Calculated properties

Cs2LiTiCl6 (P-3m1) was studied in SevenNet-0 (machine-learned potential), where its lowest zone-center optical phonon frequency (negative if imaginary) equals 26.10 1/cm. Within MACE-MPA-0 (machine-learned potential), hexagonal Al2P2Sr (P6_3/mmc, No. 194) is found to have a lowest zone-center optical phonon frequency (negative if imaginary) of 59.30 1/cm. Pb3SeTe2 (I4/mmm) was studied in PET-OMAD-S (machine-learned potential), where its lowest zone-center optical phonon frequency (negative if imaginary) equals -30.84 1/cm. orthorhombic CdSe3Zn2 (Cmc2_1, No. 36) was studied in GGA-PBEsol, where its lowest zone-center optical phonon frequency (negative if imaginary) equals 42.92 1/cm. monoclinic C3H6NSb (C2/c, No. 15) (at 2 GPa) was studied in MACE-MPA-0+D3(BJ) (machine-learned potential) (remark: doubtful: it relaxed to a cell whose proportions differ from the given one's by over 8%), where its lowest zone-center optical phonon frequency (negative if imaginary) equals 33.37 1/cm. monoclinic CrPd2Zn6 (C2/m, No. 12) was studied in MACE-MPA-0 (machine-learned potential), where its lowest zone-center optical phonon frequency (negative if imaginary) equals 86.26 1/cm. NdHI2 (R3m) was studied in MACE-MPA-0+D3(BJ) (machine-learned potential) (remark: not the ground state), where its lowest zone-center optical phonon frequency (negative if imaginary) equals 76.45 1/cm. Within rVV10, trigonal CdO2Pb2S2Zn (P3m1, No. 156) is found to have a lowest zone-center optical phonon frequency (negative if imaginary) of 30.98 1/cm.